Simulation summary

We ran DFT (PBEsol) on K₂VNbO₆ (Fm3̄m, no. 225) and found that its density is 4.509 g/cm³, its mean distance to the nearest neighbour is 2.072 Å, its lattice constant a is 7.767 Å and its mean distance from the K site to its 12 nearest neighbours is 2.746 Å.